Simulation summary

crystal & case & method & remark & IR intensity per cell with the field normal to the surface [km/mol] \\
\hline
a-SiO₂ surface at a coverage of 4.1 OH/nm² & band of the O-H stretch of OH bonded to Si (one mode per cell) at the reacting site before the step (O)2Hf(NEtMe)2* + H2O → (O)2Hf(NEtMe)(OH)* + HNEtMe (earlier: Hf(NEtMe)4 binds at O-H and loses NEtMe as HNEtMe, then the grafted group loses NEtMe as HNEtMe to another O-H), in-plane cell area of 1.5 nm² & GGA-PBEsol & not checked against measurements; one small patch, and a learned potential made the glass & 30 \\